OH-terminated α-cristobalite SiO2(101) with 4.9 single Si-OH groups per nm², band of the Si-O stretch of OH bonded to Si (mixed with the motion of the slab's own bonds; one mode per cell) at the reacting site after the step O-HfCl3* + H2S → O-HfCl2(SH)* + HCl (earlier: HfCl4 binds at O-H and loses Cl as HCl), 1.6 nm² cell; r²SCAN+rVV10 (remark: the product may have lower forms); mean bond length ⟨r⟩ of the stretching bonds 1.615 Å; bond-projected interatomic force constant in Cartesian coordinates 28.2 eV/Å²; participation of the named motion in the band 70 %
Ga1 In1 O4 Zn1 (P2/m, no. 10), rhodium-on-gallium substitution, with its cations ordered, net spin 0 μB at charge +2 and 1 μB at charge +1; HISS; mass-weighted lattice relaxation ΔQ between the +2 and +1 charge states 2.62 amu^½ Å; largest atomic displacement between the +2 and +1 charge states 0.17 Å